According to PBE, BaSrCoNiO5 [Pmmm] (remark: doubtful: the cell and its end members may not have kept one structure) has a mixing energy relative to Sr2CoNiO5 and Ba2CoNiO5 in the P4/mmm structure of 5.728 meV/atom.